Q: What does B2GP-PLYP-D3(BJ)//ωB97X-D3(BJ) give for the EI fragmentation Ru(CO)3 + e⁻ → [CO]⁺ + Ru(CO)2 + 2e⁻ (gas phase) (remark: not checked against measurements)?
A: The reaction threshold energy from thermochemistry at 0 K is 15.76 eV.

Q: What does rev-vdW-DF2 on r2SCAN+rVV10 geometries give for single Ru atom on suspended graphene with one C vacancy and N substituted at all 3 rim sites (remark: not checked against measurements)?
A: The cross-layer diffusion barrier starting at the landing site is 2.97 eV.